First-principles data

DD-PBE0 + transition-state theory with r2SCAN prefactors gives interstitial H in amorphous In-Ga-Sn-Zn oxide (In:Ga:Sn:Zn = 2:1:1:2) (mean over sites) (remark: a learned potential made the glass; not checked against measurements; only 9 of 18 sites gave a value; in r2SCAN it would probably ionise first at some sites; a larger cell would probably lower r2SCAN's barrier at most sites) a log10 of the lowest-barrier hop's rate per second (charge -1, from H on metal to a hydroxyl, at 100 °C) of -1.3, a log10 of the lowest-barrier hop's rate per second (charge -1, from H on metal to a hydroxyl, at 250 °C) of 2.8 and a log10 of the lowest-barrier hop's rate per second (charge -1, from H on metal to a hydroxyl, at 400 °C) of 5.2. HISS + transition-state theory with r2SCAN prefactors predicts that an O vacancy in amorphous Ga-Zn oxide (Ga:Zn = 2:1) (mean over sites) (remark: a learned potential made the glass; not checked against measurements) has a log10 of the lowest-barrier hop's rate per second (charge +2, the vacancy moves, at 100 °C) of 1.5. HISS + transition-state theory with r2SCAN prefactors gives an interstitial N2 molecule in amorphous InGaZnO4 (cooled at 270 K/ps) (mean over sites beside voids) (remark: a learned potential made the glass; not checked against measurements; a lower hop is often missed; one hop doesn't show how mobile it is) a log10 of the lowest-barrier hop's rate per second (charge 0, N2 moves to another place, at 100 °C) of -14.8, a log10 of the lowest-barrier hop's rate per second (charge 0, N2 moves to another place, at 250 °C) of -7.1 and a log10 of the lowest-barrier hop's rate per second (charge 0, N2 moves to another place, at 400 °C) of -2.8. HSE06 + transition-state theory with r2SCAN prefactors predicts that interstitial O in amorphous In-Ga-Zn oxide (In:Ga:Zn = 4:1:1) (mean over sites) (remark: a learned potential made the glass; not checked against measurements; it may sooner change its charge at most sites; a lower hop is often missed) has a log10 of the lowest-barrier hop's rate per second (charge -2, the spare oxide ion moves on, at 100 °C) of 0.4, a log10 of the lowest-barrier hop's rate per second (charge -2, the spare oxide ion moves on, at 250 °C) of 4.1 and a log10 of the lowest-barrier hop's rate per second (charge -2, the spare oxide ion moves on, at 400 °C) of 6.1. HISS + transition-state theory with r2SCAN prefactors predicts that H interstitial in amorphous In-W-Zn-O (In:W:Zn = 3:1:2) (mean over sites) (remark: a learned potential made the glass; not checked against measurements) has a log10 of the lowest-barrier hop's rate per second (charge -1, from H on metal to a hydroxyl, at 100 °C) of -1.6, a log10 of the lowest-barrier hop's rate per second (charge -1, from H on metal to a hydroxyl, at 250 °C) of 2.6 and a log10 of the lowest-barrier hop's rate per second (charge -1, from H on metal to a hydroxyl, at 400 °C) of 4.9. DD-PBE0 + transition-state theory with r2SCAN prefactors predicts that O interstitial in amorphous In-Ga-Zn-O (In:Ga:Zn = 4:2:3) (mean over sites) (remark: a learned potential made the glass; not checked against measurements; it may sooner change its charge at some sites; a lower hop is often missed) has a log10 of the lowest-barrier hop's rate per second (charge -2, the spare oxide ion moves on, at 100 °C) of 4.4, a log10 of the lowest-barrier hop's rate per second (charge -2, the spare oxide ion moves on, at 250 °C) of 6.8 and a log10 of the lowest-barrier hop's rate per second (charge -2, the spare oxide ion moves on, at 400 °C) of 8.2.